DFT results

L21 Ni2MgSb | r2SCAN+rVV10 | ωp (E ∥ a) 5.84 eV | unscreened plasma frequency along b 5.84 eV | plasma frequency ωp along c 5.84 eV | max. eigenvalue of the ωp tensor 5.84 eV
YNi2Ga2 (space group I4/mmm) | r2SCAN+rVV10 | ωp (E ∥ a) 4.84 eV | unscreened plasma frequency along b 4.84 eV | plasma frequency ωp along c 5.00 eV | max. eigenvalue of the ωp tensor 5.00 eV
In11S16 (space group No. 115) | r2SCAN+rVV10 | ωp (E ∥ a) 2.13 eV | unscreened plasma frequency along b 2.13 eV | plasma frequency ωp along c 1.78 eV | max. eigenvalue of the ωp tensor 2.13 eV
BiIn2Te3 (space group Immm) | r2SCAN+rVV10 | ωp (E ∥ a) 3.95 eV | unscreened plasma frequency along b 4.78 eV | plasma frequency ωp along c 4.12 eV | max. eigenvalue of the ωp tensor 4.78 eV
MgB2 (space group No. 141) | r2SCAN+rVV10 | ωp (E ∥ a) 8.04 eV | unscreened plasma frequency along b 8.04 eV | plasma frequency ωp along c 3.71 eV | max. eigenvalue of the ωp tensor 8.04 eV
KHf3Te6 (space group C2/m) | DFT (r2SCAN) | ωp (E ∥ a) 3.00 eV | unscreened plasma frequency along b 2.99 eV | plasma frequency ωp along c 0.82 eV
Zr3Te2 (space group No. 139) | r2SCAN+rVV10 | ωp (E ∥ a) 3.55 eV | unscreened plasma frequency along b 3.55 eV | plasma frequency ωp along c 1.17 eV | max. eigenvalue of the ωp tensor 3.55 eV
AgAsSe (space group No. 62) | r2SCAN+rVV10 | ωp (E ∥ a) 0.52 eV | unscreened plasma frequency along b 1.48 eV | plasma frequency ωp along c 0.62 eV | max. eigenvalue of the ωp tensor 1.48 eV